[HSE06 on r²SCAN geometries] a-InGaZnO (In:Ga:Zn = 10:1:1), O atom (bonded to 3 In and 1 Zn; 3.74 Å from the defect) at an O vacancy (charge +2; the missing O was bonded to 3 In and 1 Zn; nearest metals In at 2.5 Å, In at 2.5 Å, In at 2.6 Å, Zn at 2.7 Å and In at 3.3 Å) (remark: such values missed their lab check; a learned potential made the glass): quadrupole coupling C_Q of ¹⁷O = -1.25 MHz
[PBEsol on HSE06 geometries] SiO2 on Si(001) (model 2), interstitial H (charge +1; 2.5 Å into the Si from the interface; nearest its centre are H at 0.0 Å, Si at 1.7 Å and Si at 1.7 Å) in a stack (remark: atoms' shifts narrowly missed their lab check; one small model of the interface): initial-state Si 2p binding-energy shift caused by the defect (one atom 1.7 Å from the defect's centre, the lower in value of 2 sorts there) = 0.73 eV, initial-state Si 2p binding-energy shift caused by the defect (one atom 1.7 Å from the defect's centre, the higher in value of 2 sorts there) = 0.80 eV, initial-state O 1s binding-energy shift caused by the defect (one atom 2.7 Å from the defect's centre) = 0.63 eV, initial-state Si 2p binding-energy shift caused by the defect (one atom 2.9 Å from the defect's centre) = 0.36 eV, initial-state O 1s binding-energy shift caused by the defect (one atom 3.0 Å from the defect's centre) = 0.37 eV, initial-state Si 2p binding-energy shift caused by the defect (one atom 3.1 Å from the defect's centre) = 0.50 eV